DFT results

## tetragonal La2Pd3Sn4Ge (P-4m2)
r2SCAN meta-GGA results
450 nm reflectance: 50 %
550 nm reflectance: 52 %
633 nm reflectance: 56 %
650 nm reflectance: 57 %

## hexagonal YMgNi (P-62m)
r2SCAN meta-GGA results
450 nm reflectance: 58 %
550 nm reflectance: 63 %
633 nm reflectance: 61 %
650 nm reflectance: 61 %

## orthorhombic AuGaBi3 (Ima2)
r2SCAN+rVV10 results
450 nm reflectance: 67 %
550 nm reflectance: 72 %
633 nm reflectance: 75 %
650 nm reflectance: 75 %

## cubic YAg2Al (Fm-3m)
r2SCAN meta-GGA results
450 nm reflectance: 52 %
550 nm reflectance: 58 %
633 nm reflectance: 50 %
650 nm reflectance: 48 %

## hexagonal LaAg5 (P6/mmm)
r2SCAN meta-GGA results
450 nm reflectance: 52 %
550 nm reflectance: 57 %
633 nm reflectance: 60 %
650 nm reflectance: 61 %

## BaPd4P2 (P42/mnm)
r2SCAN meta-GGA results
450 nm reflectance: 40 %
550 nm reflectance: 44 %
633 nm reflectance: 46 %
650 nm reflectance: 47 %

## tetragonal Pt2ZnAl (P4/mmm)
r2SCAN meta-GGA results
450 nm reflectance: 44 %
550 nm reflectance: 47 %
633 nm reflectance: 58 %
650 nm reflectance: 59 %

## cubic MgTaCo2 (Fm-3m)
r2SCAN meta-GGA results
450 nm reflectance: 55 %
550 nm reflectance: 53 %
633 nm reflectance: 51 %
650 nm reflectance: 51 %